Calculated properties

Calculations on tetragonal BaSrTc2O6 (P4/mmm) with HSE06 yield a volume per atom of 13 Å³ per atom. With r²SCAN+rVV10, we obtain for monoclinic Ag3GaSnO5 (P2/c) a volume per atom of 13 Å³ per atom.